DFT results

| Crystal | Space group | Case | Theory | Remark | Energy of substitution [eV] |
|---|---|---|---|---|---|
| Mg-In-Bi compound MgIn2Bi | #123 | substitutional germanium impurity at the indium site, substitution level 1/16 | DFT (PBEsol) | doubtful | 0.31 |
| stannite-type ZnCu2GeSe4 | - | substitutional aluminum impurity at the germanium site, substitution level 1/4 | HSE06 hybrid DFT | doubtful: it includes the strain energy of another functional's geometry | -1.17 |
| titanium tungsten carbide (Ti2WC2) | #160 | substitutional hafnium impurity at the titanium site (3-fold site), substitution level 1/14 | r²SCAN+SOC | doubtful: it includes the strain energy of another functional's geometry | 0.22 |
| lead zirconium oxide (PbZrO3) | #74 | substitutional copper impurity at the lead site, substitution level 1/8 | r²SCAN+rVV10 | doubtful: the cell isn't fully relaxed | 3.52 |
| rhodium bismuth sulfide (Rh3Bi2S2) | #166 | substitutional aluminum impurity at the rhodium site, substitution level 1/12 | HSE06 hybrid DFT | - | 0.06 |
| LaInOSe2 | Aem2 | Y substituting for La, 1 in 8 | MS0 | doubtful: it includes the strain energy of another functional's geometry | 0.29 |
| barium hafnium zirconium oxide (Ba3Hf2ZrO9) | #164 | substitutional nitrogen impurity at the oxygen site (next to 1 Hf and 1 Zr), substitution level 1/18 | r²SCAN+D3(BJ)-ATM | - | 5.56 |
| VPd3 | Pm-3m | Lu substituting for V, 1 in 8 | DFT (PBEsol) | - | -2.53 |
| scandium platinum arsenide (Sc2Pt8As) | #123 | substitutional phosphorus impurity at the arsenic site, substitution level 1/4 | HSE06 hybrid DFT | doubtful: it includes the strain energy of another functional's geometry | -0.57 |
| beta-TaLi3O4 | - | substitutional tin impurity at the tantalum site, substitution level 1/4 | HSE06 hybrid DFT | doubtful: it includes the strain energy of another functional's geometry | 8.05 |
| wakefieldite (VYO4) | - | substitutional scandium impurity at the vanadium site, substitution level 1/6 | HSE06 hybrid DFT | doubtful: it includes the strain energy of another functional's geometry | 5.44 |
| cesium scandium chloride (Cs2ScCl5) | #123 | substitutional sulfur impurity at the chlorine site (6-fold site), substitution level 1/20 | HSE06 hybrid DFT | doubtful: it includes the strain energy of another functional's geometry | 2.97 |
| karrooite (Ti2MgO5) | #63 | substitutional indium impurity at the titanium site, substitution level 1/12 | HSE06 hybrid DFT | - | 7.82 |
| mercury selenide (HgSe) | #136 | substitutional copper impurity at the mercury site, substitution level 1/16 | DFT-LDA | doubtful: it includes the strain energy of another functional's geometry | 0.53 |
| magnesium mercury selenide (Mg3HgSe4) | #31 | substitutional silver impurity at the mercury site, substitution level 1/4 | HSE06 hybrid DFT | doubtful: it includes the strain energy of another functional's geometry | 1.52 |
| Sn2OF5 | #12 | substitutional selenium impurity at the oxygen site, substitution level 1/4 | SOGGA | doubtful: it includes the strain energy of another functional's geometry | 3.40 |
| tantalum titanium oxide (TaTi5O12) | #12 | substitutional sulfur impurity at the oxygen site (site 2 of 5), substitution level 1/24 | DFT (PBEsol) | - | 4.47 |
| Al5InN3As3 | #8 | substitutional selenium impurity at the arsenic site (site 2 of 3), substitution level 1/9 | HSE06 hybrid DFT | doubtful: it includes the strain energy of another functional's geometry | -0.35 |
| chalcopyrite AlAgSe2 | #122 | substitutional carbon impurity at the selenium site, substitution level 1/16 | r2SCAN meta-GGA | - | 4.63 |
| hafnium tantalum vanadium carbide (HfTa4VC4) | #10 | substitutional nitrogen impurity at the carbon site (next to 2 Hf, 3 Ta and 1 V), substitution level 1/16 | r²SCAN+D3(BJ)-ATM | - | -1.23 |
| Pt-In compound PtIn2 | #225 | substitutional hafnium impurity at the platinum site, substitution level 1/8 | vdW-DF-C09 | doubtful: it includes the strain energy of another functional's geometry | 3.07 |
| La8As5P | #82 | substitutional zirconium impurity at the lanthanum site (9-fold site), substitution level 1/16 | DFT-LDA | doubtful: it includes the strain energy of another functional's geometry | 1.01 |
| scandium hafnium nitride (Sc2Hf3N4) | #164 | substitutional tungsten impurity at the hafnium site (3-fold site), substitution level 1/12 | r²SCAN+SOC | doubtful: it includes the strain energy of another functional's geometry | 1.43 |
| monazite-type LaAsO4 | - | substitutional phosphorus impurity at the arsenic site, substitution level 1/4 | DFT (PBEsol) | - | -3.93 |